According to DFT (r2SCAN), IrO2 (space group P42/mnm) has a solar absorption efficiency of a flat surface of 60 % and a visible light transmittance of a film 200 nm thick of 5 %. According to DFT (r2SCAN), CaPb (space group P4/mmm) has a solar absorption efficiency of a flat surface of 33 %, a localized surface plasmon resonance quality factor −ε_1/ε_2 at 532 nm of 0.34, a reflectance at 532 nm of 60 %, a visible light transmittance of a film 10 nm thick of 51 %, a reflectance difference between polarizations at 532 nm of 22 points and an intermediate-to-maximum principal plasma frequency ratio of 1.